We ran HSE03 on ordered Al0.5Ga0.5As0.75Sb0.25 (Pmm2) (remark: doubtful: it includes the strain energy of another functional's geometry) and found that its Al4As3Sb–Ga4As3Sb mixing energy (Pmm2 endmembers as reference) is 1.583 meV per atom.